First-principles data

Crystal & Space group & Case & Theory & Remark & Result \\
\hline
orthorhombic titanium disilicide (TiSi2) & Fddd & C_{i} migration, in the [001] direction, where diffusion is slowest, indexed with a, b, c in order of increasing length & RPBE + harmonic transition-state theory on rescaled r²SCAN geometries and vibrations & not checked against measurements; the barrier for three-dimensional diffusion is at rougher settings & log10 of the diffusivity in m²/s (100 °C) -19.2; log10 of the diffusivity in m²/s (400 °C) -13.5; log10 of the diffusivity in m²/s (800 °C) -10.9; activation energy of diffusion (Arrhenius slope at 400 °C) 0.94 eV; log10 of the diffusion prefactor D0 in m²/s (400 °C) -6.5 \\
CuCl2 (001) surface & - & ligand transfer Cl* + Zn(C2H5)2 → C2H5* + ZnCl(C2H5), which hands C2H5 to a top Cu atom (originally bonded to 4 Cl), 1.67 nm² slab cell & r²SCAN+rVV10 & a lower magnetic state may exist; its electronic state is in doubt & zero-point correction to the activation barrier (from the adsorbed state) -0.03 eV; zero-point correction to the adsorption energy before reaction -0.02 eV \\